CmOBr (space group P4/nmm) | r2SCAN+rVV10 | number of electrons in occupied 4p states per Br atom: 5.4 | bromine 4p band centre (filled states only, valence band top at zero): -2.17 eV